Mg₆Se₅S (space group C2/m, No. 12), Mg-site Sb; a hydrogen-like model (on r2SCAN's band mass) (remark: a hydrogen-like estimate); EC − ED (HSE06): 0.01 eV